Computed values

At the r2SCAN+rVV10 level, the reaction Sc(CH3CN)* + CH3CN(g) → Sc(CH3CN)2* at a top Sc atom (originally bonded to 5 F) on ScF3(100) at its fivefold site (1.62 nm² cell) (remark: not checked against measurements; a state may be metastable; includes a rearrangement of the surface) shows a reaction energy of the ligand uptake step of -0.49 eV. According to DFT-r2SCAN, a Ga atom (bonded to 4 O at 1.81 to 1.93 Å) in amorphous In-Ga-Zn-O (In:Ga:Zn = 2:1:1) (quenched structure 8, no defects) (remark: such values missed their lab check; a learned potential made the glass) has a C_Q (e²qQ/h) of ⁷¹Ga of 17.9 MHz and an electric-field-gradient (EFG) asymmetry η of 0.30. At the r2SCAN on HSE06 geometries level, a Pb substitutional on Zn (Pb(Zn)) in wurtzite ZnO (charge +1, spin 1/2, about C3v symmetry, nucleus: O with 4 Zn at 1.98 to 2.02 Å, 3.16 Å from the atom with the most spin) shows a ¹⁷O C_Q of 0.40 MHz and a Voronoi spin population of the atom of 0.012 electrons. At the ωB97M-V/C-PCM//B3LYP-D4 level, Al–O bond cleavage in Al(OH)2(H2O)-OAl(OH)2(H2O) (a cluster model of Al2O3) by HCl in aqueous solution (via initial addition of the incoming ligand to the metal, 1 M etchant as a preformed complex, 3 added explicit waters) (remark: this method missed its lab check; the change with temperature is unreliable; the vibrations don't confirm a saddle; the metal has fewer neighbors than in many solids, so may react far more easily than its film; the metal may hold too few waters; ωB97M-V's barriers on metals are below measured ones; forms with a further bridge, which can be much lower, were left out) shows a log10(k_Eyring/s⁻¹) per bond at 80 °C with 1 mol/L pre-associated etchant of 4.8. According to HSE06 on r2SCAN geometries, an In atom (bonded to 6 O; 3.97 Å from the defect) at an O vacancy holding one H (charge +1; as H on metal; the missing O was bonded to 1 In and 3 Zn; nearest metals Zn at 1.9 Å, Zn at 2.0 Å, In at 2.3 Å, Zn at 2.6 Å and Zn at 3.4 Å) in amorphous In-Zn oxide (In:Zn = 1:2) (remark: such values missed their lab check, which had only other elements; a learned potential made the glass) has a ¹¹⁵In quadrupolar coupling constant C_Q of -132 MHz. According to rev-vdW-DF2 on r2SCAN+rVV10 geometries, one triplet O2 molecule in amorphous GeSe2 (at one cell's lowest site, centred 3.32 Å from the nearest atom of the undisturbed glass, closest contact O to Ge 3.33 Å) (remark: not checked against measurements; a learned potential made the glass; the search can miss sites where the gas takes an electron or reacts) has a solution energy (relative to the free gas, negative if bound) of -0.22 eV. According to HSE06 on r2SCAN+rVV10 geometries, zinc blende AlN with B on 4.17% of the cation sites and Gd on 4.17% of the cation sites (stress-free, one quasi-random Al44B2Gd2N48 cell) (remark: not checked against measurements; 4f levels left out) has a valence band offset relative to the wurtzite phase (anion-aligned) of 0.13 eV and an E_CBM − E_CBM(wurtzite), aligned at the anions of -1.03 eV. According to finite-field PBEsol, those unreacted Si-H bonds that were held in place (8 per cell) around the step SiH3CH3(g) → SiH3* + CH3* (at two bonded surface atoms (bare Si and bare Si)) on otherwise H-covered Si(110) (1.3 nm² cell) (remark: not checked against measurements; each bond is taken as a local mode) has a total IR int. of their str. modes (before step, out-of-plane E-field) of 61 km/mol. At the DFT-r2SCAN level, a free-standing (0001) slab, 1.76 nm thick, of NbSi2 (space group P6222) (8-layer slab at 300 K, current in the [10-10] direction) (remark: not checked against measurements) shows a G_ball/W (ΔE_F = -0.2 eV) of 8.96 G₀/nm, a G_ball/W (ΔE_F = -0.1 eV) of 8.65 G₀/nm, a G_ball/W (ΔE_F = +0.1 eV) of 8.88 G₀/nm and a G_ball/W (ΔE_F = +0.2 eV) of 8.89 G₀/nm. At the PBEsol on HSE06 geometries level, a F substitutional on O paired with a F substitutional on O (F(O)–F(O)) in rutile TiO2 (space group P42/mnm) (charge 0, spin 1, about C2 symmetry, nucleus: Ti with 6 O at 1.87 to 2.03 Å, 2.87 Å from the atom with the most spin, mean of 2 alike) shows a Voronoi spin population of the atom of 0.110 electrons. At the DFT-PBEsol level, the band of the scissor of NH2 bonded to Si (2 modes per cell) at the reacting site after the step N-H* + SiPh(OMe)3 → N-SiPh(OMe)2* + MeOH on β-phase Si3N4 (0001) surface with areal densities of 6.0 NH2/nm² and 6.0 NH/nm² (simulation cell of 1.5 nm²) (remark: not checked against measurements; the product may have lower forms) shows a surface-normal component of the infrared intensity per cell of 25 km/mol. According to harmonic transition-state theory on r2SCAN+rVV10//rev-vdW-DF2, the step cyclo[CH(SiI2)CHCHCHCH]* → (C5H5)* + SiI2* on Mo/Si-terminated tetragonal MoSi2(110) (remark: the same calculation in rev-vdW-DF2 missed its lab check on barriers) has a lg(k_fwd/s⁻¹) at 200 °C of 2.5, a lg(k_fwd/s⁻¹) at 300 °C of 4.5, a lg(k_fwd/s⁻¹) at 400 °C of 6.0 and a log10 of the reverse reaction rate per site in s⁻¹ at unit coverages and 300 °C of 8.3. At the r2SCAN+rVV10 level, germanium-doped Hf0.75Zr0.25O2 in the polar Pca2_1 phase, Ge on 6.25% of cation sites (stress-free cell, one SQS of composition Hf23Zr7Ge2O64, uniform +P to -P reversal, polar ↔ spacer layers) (remark: this method missed its lab check; another path to the same state is lower; real films switch at far lower fields) shows an intrinsic coercive field from the maximum slope of the switching path, forward of 10.2 MV/cm and an E_c (intrinsic, max. path slope, backward) of 10.7 MV/cm. At the PBEsol on r2SCAN geometries level, an extra Li atom in amorphous Ti37Al27C36 (relaxed from the largest voids, mean over sites) (remark: the same calculation in r2SCAN missed its lab check; a learned potential made the glass; an estimate, as the glass settled further at some sites; single hops understate the barrier to diffusion) shows a transition-state solution energy for the easiest hop, relative to bulk lithium of 1.19 eV. According to DFT-r2SCAN, an O atom (bonded to 1 In, 1 Ga and 1 Zn; 2.68 Å from the defect) at interstitial H (charge -1; as H on metal; nearest metals In at 1.9 Å, In at 1.9 Å, Zn at 2.3 Å, In at 2.7 Å and Ga at 3.3 Å) in amorphous In-Ga-Zn-O (In:Ga:Zn = 3:2:1) (remark: not checked against measurements; a learned potential made the glass; usually not the lowest form at this charge; without the cell's charged background, about 0.2 eV higher per unit of positive charge; with the core hole its sign may differ) has an O 1s XPS binding energy shift (initial-state approximation) referenced to the mean of all O sites in the defect-free film of -0.23 eV and an O 1s binding energy shift in the initial-state approximation, relative to the same atom without the defect of 0.00 eV. At the r2SCAN+rVV10 level, lone lead atom on a free-standing one-layer 1T-HfSe2 membrane with one missing Se atom in the top face (landing site for approach from below) shows a Bader charge of Pb of 0.73 e, a nearest-neighbour Pb–Se distance of 2.80 Å and a nearest-neighbour Pb–Hf distance of 3.13 Å.